FeRhAl2 (101) surface (space group No. 123) by r²SCAN => work function Φ 4.15 eV
BeMn2F6 (space group Pnma) by r²SCAN+U => enthalpy of formation -3.12 eV per atom
BaTi5GaN2 (space group I4mm) by r²SCAN (remark: the magnetic order is undecided) => max. atomic moment 0.51 μ_B, spontaneous magnetization 0.01 T, magnitude of the spin polarization at the Fermi level 1 %, magnetic energy difference ΔE = E_other − EFM (lowest-energy other order) -3 meV per magnetic atom
Cs2PtI4Cl2 (space group No. 12) by derived from r²SCAN and from the RPA on the volume (on r²SCAN's orbitals) => decrease in size with the random phase approximation 4.3 %